Calculated properties

| Compound | Symmetry | Case | Functional | Remark | Result |
|---|---|---|---|---|---|
| Ti substituting for Ni at the (011) twin boundary in MnP-type NiSi | - | one solute atom per 0.66 nm² | r2SCAN | not checked against measurements | Δ(2γ_int) per solute atom in the Rice-Wang model, solute at its most stable site on either fracture surface (negative = embrittling) -0.68 eV; change in work of separation per area, solute in the most favourable surface site on either side of the fracture -0.16 J/m2; surface segregation energy from a substitutional site in bulk NiSi, solute at its most stable site on either fracture surface (negative if bound) -1.05 eV |
| isolated neutral He–Os atom pair | - | lowest electronic state obtained, classical binary collision, repulsive part of the potential only, energy in the centre-of-mass frame | scalar-relativistic r2SCAN | not checked against measurements | diffusion cross-section Q⁽¹⁾ at E = 100 eV 1.68 Å²; diffusion cross-section Q⁽¹⁾ at E = 300 eV 0.905 Å²; diffusion cross-section Q⁽¹⁾ at E = 1000 eV 0.395 Å²; diffusion cross-section Q⁽¹⁾ at E = 3000 eV 0.159 Å² |
| amorphous WO3 with 4.1 OH per nm² (a model of tungsten's native oxide) | - | reaction pyridine → C5H5N(H)* (in which the surface's O-H bond parts, with what it took from the surface in brackets), 1.46 nm² cell | ωB97M-V//r2SCAN+rVV10 | not checked against measurements; one patch of a glass that a learned potential made | ΔE<sub>rxn</sub> (separated reactants → adsorbed products) -1.41 eV |
| Ge_Se substitutional impurity in free-standing monolayer GeSe with a puckered honeycomb lattice | - | - | dielectric-dependent range-separated hybrid r2SCAN | a charge is only barely stable | thermodynamically stable charge state with the Fermi level at mid-gap 0.00 e; upper end of the range of stable charges 1 e; minimum stable charge state -2 e |
| Al3Sc | Pm-3m | free-standing 0.46 nm diameter [100] nanowire, 4 atoms per repeat, as Al3Sc | r2SCAN | magnetic here, unlike the bulk, perhaps spuriously | electronic density of states at the Fermi energy, N(E<sub>F</sub>) 0.847 states/(eV atom) |
| interstitial C solute at the Σ33 (-2 -13 5)/(-3 -3 2) asymmetric grain boundary of bcc Mo, θ = 33.6° | - | site ranked 56 of 76 by stability with a machine-learned interatomic potential (1 = most stable), 0.72 solute atoms/nm² | r2SCAN + Landauer transport | this method missed its lab check on pure metals' clean boundaries | RA_doped − RA_clean 0.037 fΩ m²; specific resistance 0.875 fΩ m²; R̄ (incident from (-2 -13 5) grain) 51.9 %; R̄ (incident from (-3 -3 2) grain) 51.2 %; area-normalized Landauer conductance 0.5886 ×10¹⁵ S/m² |
| amorphous In-Zn-O with In:Zn = 1:3 | - | Zn atom (bonded to 4 O; 2.70 Å from the defect) at interstitial H (charge -1; as a hydroxyl; nearest metals In at 2.3 Å, Zn at 2.4 Å, Zn at 2.6 Å, In at 2.7 Å and Zn at 2.7 Å) | r2SCAN | not checked against measurements; a learned potential made the glass; it may ionize in a larger cell; metals trap two of the electrons, and in HSE06 such forms are almost never as stable as charge +1; without the cell's charged background, about 0.2 eV higher per unit of positive charge; with the core hole its sign may differ | Zn 1s binding energy shift without final-state effects, relative to the Zn average in the defect-free film 0.10 eV; Zn 1s binding energy shift without final-state effects, relative to the same atom in the absence of the defect 0.10 eV |
| the aqueous cleavage of the Si-O bond of Si(OSiH3)2(OCH3)-OSiH3 (a cluster model of SiO2) by acid hydrolysis with H3O⁺ | - | 3 further explicit waters, etchant at 1 mol/L, associative path | ωB97M-V/C-PCM//B3LYP-D4 | this method missed its lab check; the change with temperature is unreliable; probably too high, as the hydronium must stay beside the bond | log10 of the Eyring rate constant per bond (s⁻¹) at 80 °C and 1 M etchant -2.5; log10 of the Eyring rate constant per bond (s⁻¹) at 160 °C and 1 M etchant -1.6 |
| gallium mononitride | - | gallium–nitrogen divacancy (Va<sub>Ga</sub>–Va<sub>N</sub>), charge -2, atom: Ga with 4 N at 1.86 to 1.99 Å, 3.1 Å from the defect | HSE06 ΔSCF on r2SCAN geometries | such values missed their lab check, which had only other elements | Ga 2p core-level binding energy shift from the defect-free crystal -1.14 eV |
| gas-phase dissociation CF3C≡CH⁺ → CF3CC⁺ (rearranged) + H | - | parent molecule: 3,3,3-trifluoropropyne | ωB97M-V//ωB97X-D3(BJ) | not checked against measurements | dissociation energy at 0 K 4.01 eV |
| ferroelectric lithium metatantalate | R3c, No. 161 | molybdenum-for-lithium substitution | r2SCAN with HSE06 band edges | an unsure finite-size correction; such peaks were too low in GaN | E<sub>em</sub> (radiative h⁺ capture, initial charge +3) 1.71 eV |
| gas-phase reaction [LiBr]2 → 2 LiBr | - | - | ωB97M-V//PBE0-D3(BJ) | - | Δ<sub>diss</sub>H(298 K) 198.0 kJ mol⁻¹; reaction Gibbs free energy at 298 K and 1 bar 158 kJ mol⁻¹; reaction Gibbs free energy at 500 K and 1 bar 132 kJ mol⁻¹; reaction Gibbs free energy at 700 K and 1 bar 105 kJ mol⁻¹ |
| SrRh<sub>2</sub>Ge<sub>2</sub> | I4/mmm, No. 139 | at the r2SCAN equilibrium geometry | r2SCAN with spin–orbit coupling | - | average carrier speed at the Fermi level 7.01 ×10⁵ m/s |
| HfF4(100) with one added HfF4 unit | - | ligand transfer F* + SiCl2(CH3)2 → Cl* + SiFCl(CH3)2, which hands Cl to the added Hf atom (originally bonded to 6 F), 1.52 nm² cell | transition-state theory on RPBE//r2SCAN+rVV10 | r2SCAN+rVV10 missed its lab check on barriers | log10 of the rate of passing over the activation barrier in s⁻¹ per available site, gas reactant at 1 Torr, 150 °C -11.5; log10 of the rate of passing over the activation barrier in s⁻¹ per available site, gas reactant at 1 Torr, 250 °C -9.3; log10 of the rate of passing over the activation barrier in s⁻¹ per available site, gas reactant at 1 Torr, 350 °C -7.9 |
| gas-phase dissociative electron attachment e⁻ + ZnMe(iBu) → Zn(iBu)⁻ + CH3 | - | - | PBE0-D3(BJ)//ωB97X-D3(BJ) | not checked against measurements | thermochemical reaction threshold ΔE(0 K) 2.29 eV |
| c-C(CH<sub>3</sub>)(NCH<sub>3</sub>)N(CH<sub>3</sub>)SiH/Co(0001) | - | - | optB88-vdW//rev-vdW-DF2 | the same calculation in rev-vdW-DF2 missed its lab check; some starts fell apart, so it may be short-lived | formation energy referenced to gas-phase CH<sub>4</sub>, NH<sub>3</sub>, SiH<sub>4</sub> and H<sub>2</sub> 2.96 eV |
| EtSH adsorbed on θ-TaN(0001), with a full layer of NH in the places of the next N | - | not dissociated, surface concentration 1.12E14 cm-2 | r2SCAN+rVV10 | not checked against measurements; an idealized termination | adsorption energy E<sub>ads</sub> (negative = exothermic) -0.43 eV |
| methylated amorphous SiO<sub>2</sub> with 2.8 Si-CH<sub>3</sub>/nm² and 1.4 OH/nm² (model of SiOCH) | - | Si3H8 adsorbed, 1.45 nm² surface unit cell, gas-phase pressure of 10 Pa | transition-state theory on optB88-vdW//r2SCAN+rVV10 | not checked against measurements; one patch of a glass that a learned potential made; the slab may have a lower form | log10(θ) at adsorption-desorption equilibrium for the intact molecule, 250 °C, reactions ignored -6.5 |
| gas-phase dissociative ionization e⁻ + HfCp2Me2 → HfCp2Me⁺ + CH3 + 2 e⁻ | - | - | B2GP-PLYP-D3(BJ)//ωB97X-D3(BJ) | not checked against measurements | thermochemical reaction threshold ΔE(0 K) 8.47 eV |
| SiF<sub>2</sub>CH<sub>3</sub> on Si-terminated Mo<sub>3</sub>Si(110) | - | - | r2SCAN+rVV10//rev-vdW-DF2 | the same calculation in rev-vdW-DF2 missed its lab check | formation energy referenced to gas-phase CH<sub>4</sub>, SiH<sub>4</sub>, HF and H<sub>2</sub> -3.15 eV |
| Mg-doped, O-deficient tetragonal ZrO<sub>2</sub> (P42/nmc) with Mg on 6.25% of cation sites and compensating vacancies on 3.12% of O sites | - | in-plane cell vectors of the polar phase's (001) plane scaled by +2% biaxial strain, own orientation of lowest energy, one special quasi-random Zr<sub>30</sub>Mg<sub>2</sub>O<sub>62</sub> cell | r2SCAN+rVV10 | not checked against measurements; the tetragonal cell is distorted, and is tetragonal only on average | theoretical band gap (counting any defect levels) 4.34 eV |
| HfSiO4 | I41/amd | B on Si's site, in its lowest form at each charge | HSEsol | the supercell may bias an open shell's anisotropy; not checked against measurements | strain derivative of the formation energy in charge state 0 under tensile biaxial strain in the (001) plane 52 meV/%; rate of change of the formation energy with uniaxial-stress tensile strain along [100], q = 0, lowest value over orientations -6 meV/%; strain derivative of the defect formation energy for uniaxial stress along [100] (tensile strain positive), charge state 0, maximum over defect orientations 55 meV/% |
| a regular Hf-O bond near the interface of amorphous HfO2 on amorphous InGa3Zn2O8 | - | 3.0 Å into the amorphous HfO2 from interface 1, total charge 0, reaction: among the atoms of Hf-O + HF, a step that breaks O-Hf, O-H, O-Hf, O-Hf, Hf-O, Hf-O and Hf-F and forms Zn-O, O-Hf, O-Hf, O-Hf, O-Hf, O-Hf, O-H, Hf-F, Hf-O, Hf-F and Hf-O | r2SCAN | one path at one site in one model; may include a change elsewhere in the stack; not checked against measurements | energy change of the reaction (products minus reactants) 0.06 eV |
| clean 2×1 Ge(001) with all top-layer sites occupied by bismuth | - | reaction 2 Bi (top layer) → Bi2(g) + a dimer vacancy (desorption of a group V dimer) at the two atoms of one dimer (bare Bi and bare Bi), 2.56 nm² simulation cell | rev-vdW-DF2//r2SCAN+rVV10 | not checked against measurements; for the first to leave a perfect terrace; its electronic state is in doubt; no saddle was found | E<sub>a</sub> 3.47 eV |